formula, symmetry, theory, result
Al1 In1 S2, "Pnma, No. 62", rVV10, Hill-averaged shear modulus GH 12.44 GPa; VRH-averaged elastic modulus E 31.79 GPa; polycrystalline Poisson's ratio ν (Hill average) 0.278
Cd6 S7 Se2 Te1 Zn4, "Pm, No. 6", Stillinger-Weber (force field), Hill-averaged shear modulus GH 34.67 GPa; VRH-averaged elastic modulus E 89.33 GPa; maximum phonon frequency at Γ (simulation cell) 439.9 1/cm; mixing enthalpy with respect to R3m Cd3Zn2SeTe4 and R3m Cd3Zn2SeS4 27.52 meV per atom; polycrystalline Poisson's ratio ν (Hill average) 0.288; polycrystalline longitudinal sound velocity 4.826 km s⁻¹
As1 B5 P2 Sb2, "P1, No. 1", PET-MAD-S 1.6 (machine-learned potential), Hill-averaged shear modulus GH 116.5 GPa; VRH-averaged elastic modulus E 271.9 GPa; polycrystalline Poisson's ratio ν (Hill average) 0.167; empirical-model Hv 17.59 GPa; polycrystalline longitudinal sound velocity 7.608 km s⁻¹; vt (polycrystal) 4.811 km s⁻¹
Cd3 Se2 Te2 Zn1, "C2, No. 5", Stillinger-Weber (force field), Hill-averaged shear modulus GH 25.74 GPa; VRH-averaged elastic modulus E 66.32 GPa; maximum phonon frequency at Γ (simulation cell) 294.5 1/cm; mixing enthalpy with respect to I-42m Cd3ZnTe4 and I-42m Cd3ZnSe4 9.432 meV per atom; polycrystalline Poisson's ratio ν (Hill average) 0.288; polycrystalline longitudinal sound velocity 3.871 km s⁻¹
Ga3 Ni1 Ru2 Zr3, "P-62m, No. 189", PET-OMat-S (machine-learned potential), Hill-averaged shear modulus GH 55.75 GPa; VRH-averaged elastic modulus E 148.0 GPa; c11 205.9 GPa; c12 104.0 GPa; c13 118.0 GPa; c33 195.6 GPa
Ca1 Cl1 In1 O2, "C2/m, No. 12", MACE-MPA-0+D3(BJ) (machine-learned potential), Hill-averaged shear modulus GH 13.93 GPa; VRH-averaged elastic modulus E 37.29 GPa; polycrystalline Poisson's ratio ν (Hill average) 0.339; polycrystalline longitudinal sound velocity 3.754 km s⁻¹; vt (polycrystal) 1.853 km s⁻¹; θD^el 235.4 K
Bi1 La3 O12 Pb2 Sn2, "R3, No. 146", MACE-MPA-0+D3(BJ) (machine-learned potential), Hill-averaged shear modulus GH 27.63 GPa; VRH-averaged elastic modulus E 73.54 GPa; c11 164.5 GPa; c12 100.2 GPa; c13 56.12 GPa; c33 55.08 GPa
Ag6 Pd7, "R-3m, No. 166", PBEsol, Hill-averaged shear modulus GH 33.51 GPa; VRH-averaged elastic modulus E 93.42 GPa; c11 217.6 GPa; c12 125.7 GPa; c13 98.44 GPa; c33 240.9 GPa
Ni2 Pd13, "P-1, No. 2", MACE-MPA-0 (machine-learned potential), Hill-averaged shear modulus GH 49.17 GPa; VRH-averaged elastic modulus E 133.0 GPa; polycrystalline Poisson's ratio ν (Hill average) 0.352; polycrystalline longitudinal sound velocity 4.402 km s⁻¹; vt (polycrystal) 2.102 km s⁻¹; θD^el 285.8 K
Al8 Co1 Pt2 Ru5, "I4/mmm, No. 139", PET-OMat-S (machine-learned potential), Hill-averaged shear modulus GH 94.87 GPa; VRH-averaged elastic modulus E 243.8 GPa; maximum phonon frequency at Γ (simulation cell) 365.9 1/cm; mixing enthalpy with respect to P4/mmm PtCo3Al4 and P4/mmm PtRu3Al4 -9.561 meV per atom; polycrystalline Poisson's ratio ν (Hill average) 0.285; polycrystalline longitudinal sound velocity 5.939 km s⁻¹
Br6 K1 Mg1 Sb1, "P312, No. 149", PET-OMat-S (machine-learned potential), Hill-averaged shear modulus GH 4.98 GPa; VRH-averaged elastic modulus E 13.15 GPa; c11 26.93 GPa; c12 14.07 GPa; c13 8.00 GPa; c33 11.16 GPa
HgP2, P43212, PET-MAD-S 1.6 (machine-learned potential), Hill-averaged shear modulus GH 26.21 GPa; VRH-averaged elastic modulus E 67.52 GPa; c11 78.47 GPa; c12 38.21 GPa; c13 39.15 GPa; c33 89.70 GPa
Sc3Se, Cmcm, SevenNet-l3i5 (machine-learned potential), Hill-averaged shear modulus GH 16.48 GPa; VRH-averaged elastic modulus E 45.56 GPa; polycrystalline Poisson's ratio ν (Hill average) 0.382; polycrystalline longitudinal sound velocity 4.605 km s⁻¹; vt (polycrystal) 2.011 km s⁻¹; θD^el 242.1 K
Mo2RhNi, Pmmm, PET-OMat-S (machine-learned potential), Hill-averaged shear modulus GH 108.6 GPa; VRH-averaged elastic modulus E 283.7 GPa; polycrystalline Poisson's ratio ν (Hill average) 0.307; polycrystalline longitudinal sound velocity 6.089 km s⁻¹; vt (polycrystal) 3.216 km s⁻¹; θD^el 444.3 K
H2 I4 K1 Rb1, "I422, No. 97", HSE06, Hill-averaged shear modulus GH 4.31 GPa; VRH-averaged elastic modulus E 11.07 GPa; mixing enthalpy with respect to I4/mcm KHI2 and I4/mcm RbHI2 1.875 meV per atom; polycrystalline Poisson's ratio ν (Hill average) 0.285; polycrystalline longitudinal sound velocity 2.032 km s⁻¹; vt (polycrystal) 1.113 km s⁻¹
Co1 Ni5 Pd2, "Immm, No. 71", EAM (force field), Hill-averaged shear modulus GH 40.82 GPa; VRH-averaged elastic modulus E 113.0 GPa; polycrystalline Poisson's ratio ν (Hill average) 0.384; polycrystalline longitudinal sound velocity 4.764 km s⁻¹; vt (polycrystal) 2.067 km s⁻¹; θD^el 301.3 K